Computed values

Compound	Symmetry	System	Theory	Result
RbCuS	P63/mmc	-	vdW-DF-cx	lowest zone-center optical phonon frequency (negative if imaginary) 67.72 cm⁻¹
CaF2-type CrO$_2$	-	-	PBEsol	lowest zone-center optical phonon frequency (negative if imaginary) 385.5 cm⁻¹
MgRh$_2$W	P4/mmm	-	WC	lowest zone-center optical phonon frequency (negative if imaginary) 139.3 cm⁻¹
Ga$_2$S$_3$Sb$_2$Se$_2$Te	P1	on the lattice of Ga2Al2TeS3Se2	MACE-MPA-0 (machine-learned potential)	lowest zone-center optical phonon frequency (negative if imaginary) 25.24 cm⁻¹
Ba$_2$H$_2$S	I4/mmm	-	PET-MAD-S 1.6 (machine-learned potential)	lowest zone-center optical phonon frequency (negative if imaginary) 77.49 cm⁻¹
BiKSSe	R3m	-	PBEsol	lowest zone-center optical phonon frequency (negative if imaginary) 72.76 cm⁻¹; relative permittivity ε$_r$ (electronic contribution, averaged over directions) 8.586; isotropically averaged refractive index n(λ → ∞) 2.930
FePt2Hg	P4/mmm	on the lattice of FePt2Zn	PET-OMat-S (machine-learned potential)	lowest zone-center optical phonon frequency (negative if imaginary) 89.46 cm⁻¹
CuAl2-type Ta2Ni	I4/mcm	-	HSE06	lowest zone-center optical phonon frequency (negative if imaginary) 62.74 cm⁻¹